DFT results

Crystal	Space group	System	Method	Remark	log10 of the vacancy concentration per host atom required to trap 50% of the He at 100 °C	log10 of the vacancy concentration per host atom required to trap 50% of the He at 400 °C	log10 of the vacancy concentration per host atom required to trap 50% of the He at 800 °C
TiSi2	Cmcm	He trapped at a vacancy of Ti	r2SCAN+rVV10 on rescaled r2SCAN geometries	not checked against measurements	-41.3	-23.3	-14.9
W	Pm-3n	He trapped at a vacancy, the lowest of the inequivalent W sites	RPBE on rescaled r2SCAN geometries	not checked against measurements	-52.3	-28.6	-17.5